First-principles data

Calculations on a surface O atom (bonded to H and Si, and to Ti of the adsorbate; 3.3 Å below the adsorbate-free surface's top heavy atom) beside intact adsorbed TiBr4 on (101) face of alpha-cristobalite SiO2 with 2.4 O-bound trimethylsilyl groups and 2.4 OH groups per square nanometre (coverage = 0.61/nm2) with PBEsol ΔSCF on r²SCAN+rVV10 geometries (remark: its lab check passed, but had no case like this; one of several forms of this termination) yield an O 1s core ionization energy (relative to the vacuum level of the surface with no adsorbate, calibrated using one experimental peak) of 538.15 eV and an O 1s binding energy shift relative to the substrate peak of 0.93 eV.

With LAK ΔSCF on r²SCAN geometries, we obtain for a Ga atom (neighbours O at 1.83, 1.84 and 1.85 Å; H at 1.68 Å; nearest metal In at 2.89 Å; 1.68 Å from the defect) at an O vacancy holding two H (charge +2; as one H on metal and a hydroxyl; the missing O was bonded to 2 In and 1 Ga; nearest metals Ga at 1.8 Å, In at 2.0 Å, In at 2.3 Å, In at 3.2 Å and In at 3.5 Å) in amorphous In-Ga-Zn oxide (In:Ga:Zn = 10:1:1) (remark: not checked against measurements; a learned potential made the glass; without the cell's charged background, about 0.2 eV higher per unit of positive charge) a core-electron binding energy shift ΔCEBE of Ga 2p from the Ga mean in the defect-free film of 0.54 eV.